Simulation summary

formula, space group, method, remark, energy of formation [eV/atom]
WB₄ (tungsten tetraboride), Immm, r2SCAN+rVV10, doubtful: it includes the strain energy of another functional's geometry, -0.1
AlBP₂, P3̄m1, DFT (PBEsol), doubtful: it includes the strain energy of another functional's geometry, 0.1
WReS₂Te₂, P6̄m2, DFT (PBEsol), doubtful: it includes the strain energy of another functional's geometry, -0.1
LiSnBi, F4̄3m, vdW-DF-cx, -, -0.1